hexagonal NaSe in P6_3/mmc, (11-20)-oriented surface, 11.6 Å thick film by HSE → electron affinity 3.27 eV
orthorhombic LiKO in Cmce, (001)-oriented surface, 6.4 Å thick film by r²SCAN → electron affinity 1.57 eV
orthorhombic YLaO3, (100)-oriented surface, 12.1 Å thick film by HISS → electron affinity 1.62 eV
tetragonal MoAl2O6 in P4_2/mnm, (100)-oriented surface, 6.7 Å thick film by MS1 → electron affinity 6.33 eV
orthorhombic BeRbF3 in P2_12_12_1, (001)-oriented surface, 6.3 Å thick film by SCAN+rVV10 → electron affinity 0.46 eV
monoclinic HgKSe in C2/m, (001)-oriented surface, 14.5 Å thick film by HSE06@PBE → electron affinity 2.26 eV
VN in I41md, (110) surface, 7.5 Å film by r²SCAN → electron affinity 3.00 eV
PdSeO3, H_O center (3-fold site) in a sheet, 1 in every 18 substituted by r²SCAN (remark: doubtful) → electron affinity 4.78 eV
rhombohedral BiSbSe2Te in R3m, two-dimensional structure, 2-layer slab by DFT-LDA → electron affinity 5.07 eV
BiTlNaRb, slab cut parallel to the (11-20) plane, thickness t ≈ 11 Å (ordered-cell indices) by GGA-PBEsol → electron affinity 2.39 eV
CdCl2-type CoCl2 in R-3m, two-dimensional structure, 2-layer slab by rev-vdW-DF2 → electron affinity 6.27 eV
Sn3S4Se2 in C2/m, sheet, 1 layer by r²SCAN+D3(BJ) → electron affinity 5.15 eV
CaS2O6, two-dimensional structure by HSE → electron affinity 1.85 eV
SnLi2K2Te4, slab cut parallel to the (110) plane, approximately 9 Å thick, indexed in the ordered unit cell, with S on the outermost Te sites by GGA-PBEsol → electron affinity 3.84 eV
tetragonal BeCN2 in I-42d, (110)-oriented surface, 8.1 Å thick film by r²SCAN → electron affinity 1.85 eV
trigonal Al3InP2Sb2 in P3m1, (11-20)-oriented surface, 10.4 Å thick film by SCAN+rVV10 → electron affinity 3.93 eV
orthorhombic Cd2MgO3 in Cmc2_1, (100)-oriented surface, 5.3 Å thick film by GGA-PBEsol → electron affinity 4.42 eV
orthorhombic Al2BAs3 in Imm2, (010)-oriented surface, 5.7 Å thick film by WC → electron affinity 4.52 eV
GdTlSe2 in R-3m, (11-20) surface, 4.1 Å film by r²SCAN → electron affinity 2.98 eV
rhombohedral Zn2Hg2CdSe5 in R3m, (11-20)-oriented surface, 4.2 Å thick film by HSE → electron affinity 3.65 eV
Cd2ZnSe3 in Imm2, (010) surface, 18.9 Å film by HSE → electron affinity 4.21 eV
triclinic CrSr2BaF8 in P-1, (110)-oriented surface, 10.6 Å thick film by r²SCAN → electron affinity 2.01 eV
orthorhombic ZnCd4S4Se in Imm2, (010)-oriented surface, 8.1 Å thick film by r²SCAN → electron affinity 4.10 eV
MgAg2TiSe4 in I-4, (100) surface, 14.8 Å film by mTASK → electron affinity 4.90 eV